Calculated properties

Compound & Symmetry & System & Method & Result \\
\hline
W & Pm-3n & -1.5% uniaxial strain along [110], other dimensions held & DFT (PBEsol) & strain energy per atom 6.074 meV atom⁻¹; uniaxial stress σ (positive in tension) -8.061 GPa \\
Sr$_3$Tl & P4/mmm & - & HSE12s & Fermi velocity averaged over the Fermi surface 4.157 10⁵ m/s \\
BaPb$_3$ & R-3m & -0.8% (0001) biaxial strain & optB88-vdW & N(E) within ~0.4 eV of E$_F$ 0.523 states/eV per atom; strain energy per atom 0.828 meV atom⁻¹; avg. in-plane stress (+ = tension) -0.462 GPa \\
CoPd$_3$ & R-3m & - & PBEsol+DMFT & largest long-lived d-shell local moment in the paramagnetic state 1.840 Bohr magnetons; max. d-shell μ$_{inst}$ 2.039 Bohr magnetons; quasiparticle mass renormalisation 3.283 \\